Calculated properties

r2SCAN meta-GGA predicts that Ba4RhAg (space group C2/c) has an average Bader volume per Ba atom of 37.2 Å^3, an average Bader volume per Rh atom of 47.6 Å^3 and an average Bader volume per Ag atom of 52.0 Å^3.
r2SCAN+rVV10 gives Ca2AtCl3 (space group C2/m) an average Bader volume per Ca atom of 13.7 Å^3, an average Bader volume per At atom of 54.7 Å^3 and an average Bader volume per Cl atom of 35.7 Å^3.
r2SCAN meta-GGA predicts that Sr3Au2In9 (space group Immm) has an average Bader volume per Sr atom of 20.5 Å^3, an average Bader volume per Au atom of 28.2 Å^3 and an average Bader volume per In atom of 27.8 Å^3.
r2SCAN meta-GGA gives Pd8Bi2Sb (space group C2/m) an average Bader volume per Pd atom of 16.9 Å^3, an average Bader volume per Bi atom of 20.1 Å^3 and an average Bader volume per Sb atom of 17.2 Å^3.
r2SCAN+rVV10 gives Cs3MoSe3 (space group C2/m) an average Bader volume per Cs atom of 39.5 Å^3, an average Bader volume per Mo atom of 18.5 Å^3 and an average Bader volume per Se atom of 42.2 Å^3.
r2SCAN+U predicts that Ba2YFeO6 (space group Fm-3m) has an average Bader volume per Ba atom of 21.6 Å^3, an average Bader volume per Y atom of 11.7 Å^3, an average Bader volume per Fe atom of 6.3 Å^3 and an average Bader volume per O atom of 12.8 Å^3.
r2SCAN meta-GGA predicts that La3Ag4Al2 (space group C2/m) has an average Bader volume per La atom of 23.8 Å^3, an average Bader volume per Ag atom of 27.6 Å^3 and an average Bader volume per Al atom of 19.1 Å^3.
r2SCAN meta-GGA gives antiperovskite Mn3AgN an average Bader volume per Mn atom of 11.3 Å^3, an average Bader volume per Ag atom of 20.9 Å^3 and an average Bader volume per N atom of 10.2 Å^3.
r2SCAN meta-GGA gives Hf4NbAl3 (space group P4/mmm) an average Bader volume per Hf atom of 17.6 Å^3, an average Bader volume per Nb atom of 21.6 Å^3 and an average Bader volume per Al atom of 19.9 Å^3.
r2SCAN meta-GGA gives Sr5YIn6 (space group Immm) an average Bader volume per Sr atom of 21.9 Å^3, an average Bader volume per Y atom of 19.4 Å^3 and an average Bader volume per In atom of 42.6 Å^3.
r2SCAN meta-GGA predicts that La3CoIn (space group C2/m) has an average Bader volume per La atom of 28.5 Å^3, an average Bader volume per Co atom of 24.9 Å^3 and an average Bader volume per In atom of 40.2 Å^3.
r2SCAN meta-GGA gives TiTaCrIr (space group F-43m) an average Bader volume per Ti atom of 9.2 Å^3, an average Bader volume per Ta atom of 14.0 Å^3, an average Bader volume per Cr atom of 13.1 Å^3 and an average Bader volume per Ir atom of 22.8 Å^3.
r2SCAN meta-GGA predicts that MgRuCuGa (space group Pmmm) has an average Bader volume per Mg atom of 5.0 Å^3, an average Bader volume per Ru atom of 20.6 Å^3, an average Bader volume per Cu atom of 15.6 Å^3 and an average Bader volume per Ga atom of 14.1 Å^3.
r2SCAN meta-GGA predicts that GdCoSi (space group P4/nmm) has an average Bader volume per Gd atom of 19.8 Å^3, an average Bader volume per Co atom of 13.4 Å^3 and an average Bader volume per Si atom of 19.4 Å^3.
r2SCAN meta-GGA gives LaMg3Ge2 (space group C2/m) an average Bader volume per La atom of 25.5 Å^3, an average Bader volume per Mg atom of 8.8 Å^3 and an average Bader volume per Ge atom of 41.4 Å^3.
r2SCAN meta-GGA gives RbIO2F2 (space group Pca21) an average Bader volume per Rb atom of 26.5 Å^3, an average Bader volume per I atom of 15.9 Å^3, an average Bader volume per O atom of 18.4 Å^3 and an average Bader volume per F atom of 17.0 Å^3.
r2SCAN meta-GGA predicts that Pd6Zn5 (space group Immm) has an average Bader volume per Pd atom of 17.5 Å^3 and an average Bader volume per Zn atom of 11.0 Å^3.
r2SCAN+rVV10 predicts that Cs2Zr7CI18 (space group R-3) has an average Bader volume per Cs atom of 39.6 Å^3, an average Bader volume per Zr atom of 15.2 Å^3, an average Bader volume per C atom of 16.1 Å^3 and an average Bader volume per I atom of 43.4 Å^3.
r2SCAN meta-GGA gives MoNi2Ir (space group I-4m2) an average Bader volume per Mo atom of 12.4 Å^3, an average Bader volume per Ni atom of 10.6 Å^3 and an average Bader volume per Ir atom of 16.8 Å^3.
r2SCAN meta-GGA gives DyFe4Si2 (space group Pnnm) an average Bader volume per Dy atom of 15.3 Å^3, an average Bader volume per Fe atom of 12.7 Å^3 and an average Bader volume per Si atom of 16.5 Å^3.
r2SCAN+rVV10 predicts that Sn2AsTe (space group R-3m) has an average Bader volume per Sn atom of 23.5 Å^3, an average Bader volume per As atom of 26.8 Å^3 and an average Bader volume per Te atom of 34.6 Å^3.
r2SCAN+rVV10 gives Ni2SbTe2 (space group P6_3/mmc) an average Bader volume per Ni atom of 12.7 Å^3, an average Bader volume per Sb atom of 20.3 Å^3 and an average Bader volume per Te atom of 29.2 Å^3.
r2SCAN meta-GGA gives BiCdVO5 (space group Pna21) an average Bader volume per Bi atom of 19.2 Å^3, an average Bader volume per Cd atom of 15.2 Å^3, an average Bader volume per V atom of 7.4 Å^3 and an average Bader volume per O atom of 14.6 Å^3.
r2SCAN meta-GGA predicts that Ta2Mn3Si (space group P6_3/mmc) has an average Bader volume per Ta atom of 14.9 Å^3, an average Bader volume per Mn atom of 12.1 Å^3 and an average Bader volume per Si atom of 14.8 Å^3.
r2SCAN meta-GGA gives V6Cr5Ru (space group Immm) an average Bader volume per V atom of 11.1 Å^3, an average Bader volume per Cr atom of 13.6 Å^3 and an average Bader volume per Ru atom of 19.5 Å^3.
r2SCAN+U gives NiTi4O4(PO4)4 (space group P2_1/c) an average Bader volume per Ni atom of 9.0 Å^3, an average Bader volume per Ti atom of 6.9 Å^3, an average Bader volume per P atom of 2.7 Å^3 and an average Bader volume per O atom of 15.0 Å^3.
r2SCAN meta-GGA predicts that CdAm6Si2S14 (space group P3) has an average Bader volume per Cd atom of 15.5 Å^3, an average Bader volume per Am atom of 19.9 Å^3, an average Bader volume per Si atom of 5.3 Å^3 and an average Bader volume per S atom of 25.8 Å^3.
r2SCAN meta-GGA predicts that CsCl-type YbPd has an average Bader volume per Yb atom of 15.9 Å^3 and an average Bader volume per Pd atom of 25.8 Å^3.
r2SCAN meta-GGA predicts that Pd7Zn (space group Fm-3m) has an average Bader volume per Pd atom of 15.2 Å^3 and an average Bader volume per Zn atom of 11.2 Å^3.
r2SCAN+rVV10 predicts that RbZnIBr2 (space group P21/m) has an average Bader volume per Rb atom of 30.4 Å^3, an average Bader volume per Zn atom of 14.0 Å^3, an average Bader volume per I atom of 56.9 Å^3 and an average Bader volume per Br atom of 38.0 Å^3.
r2SCAN+rVV10 gives MnMoS4 (space group P-6m2) an average Bader volume per Mn atom of 9.1 Å^3, an average Bader volume per Mo atom of 12.5 Å^3 and an average Bader volume per S atom of 21.3 Å^3.
r2SCAN+rVV10 gives TlAsTe2 (space group R3m) an average Bader volume per Tl atom of 31.6 Å^3, an average Bader volume per As atom of 20.2 Å^3 and an average Bader volume per Te atom of 34.9 Å^3.